DFT results

Ga4Pt2RhBa (R-3m), neutral V_Ga defect (13-fold site), 32-atom cell / DFT (PBEsol) / density of states within about 0.4 eV of the Fermi level: 0.417 states/eV per atom
ZnAg4Sc5 (P4/mmm), (101) slab, 9.9 Å film / r²SCAN+D3(BJ)-ATM / surface energy: 1.70 J/m2